Simulation summary

PBEsol on rescaled r²SCAN geometries gives F trapped at a vacancy of Al in TiAlN2 (space group I41/amd) (remark: not checked against measurements; the lone vacancy reconstructs, with one Ti atom moved from its own site to a site of Al) a log₁₀ cv for 50% F trapping at 100 °C (cv in vacancies per host atom) of -15.6, a log₁₀ cv for 50% F trapping at 400 °C (cv in vacancies per host atom) of -8.7 and a log₁₀ cv for 50% F trapping at 800 °C (cv in vacancies per host atom) of -5.5. PBEsol on rescaled r²SCAN geometries predicts that one F atom captured by the N monovacancy in ZrN (zirconium nitride) (space group Fm-3m) (remark: not checked against measurements) has a log₁₀ cv for 50% F trapping at 100 °C (cv in vacancies per host atom) of -45.3, a log₁₀ cv for 50% F trapping at 400 °C (cv in vacancies per host atom) of -25.5 and a log₁₀ cv for 50% F trapping at 800 °C (cv in vacancies per host atom) of -16.4.